DFT results

## Pb₇Se₄Te₃ (space group Cm), chlorine replacing selenium (site 2 of 4), 1/12 substitution
GGA-PBEsol results
unit-cell edge length a: 7.686 Å
b: 4.413 Å
c: 25.39 Å
⟨dNN⟩ (dopant site, 6-fold coordination): 3.176 Å
per-atom volume change ΔV/V0: 0.426 %

## ordered HgSe₀.₅Te₀.₅(110) surface (space group I-42d), 6.7-Å-thick slab
HSE results
theoretical band-gap energy: 1.37 eV

## NbOBrI2 (space group C2/m), neutral Br vacancy, 30-atom cell
GGA-PBEsol results
net spin magnetic moment per cell: 1 Bohr magnetons

## chalcopyrite magnesium silicon diphosphide, tin replacing magnesium, 1/10 substitution
r²SCAN results
unit-cell edge length a: 5.790 Å
c: 10.06 Å
⟨dNN⟩ (dopant site, 4-fold coordination): 2.746 Å
per-atom volume change ΔV/V0: 1.089 %

## Ti₄C₂PSe (space group P-6m2)
r²SCAN results
near-Fermi-level density of states (DOS, window half-width ≈ 0.2 eV): 0.395 states/eV per atom

## KZrF₅(100) surface (space group Immm), 10.4-Å-thick slab
r²SCAN-L results
remark: doubtful: it includes the strain energy of another functional's geometry
surface energy γ: 0.34 J/m²

## GeTe₂ (germanium ditelluride) (space group C2/c), (001) surface plane, 14.4-Å-thick slab
HSE12s results
theoretical band-gap energy: 1.05 eV
measured: GeTe2 (cubic): optical gap 0.7 eV (film, annealed at 200 °C, crystallised, some Te-Te bonds, Tauc plot)

## CdSbO₂Cl (space group P2₁/m)
r²SCAN results
hole eff. mass (directional harmonic avg.): 1.187 mₑ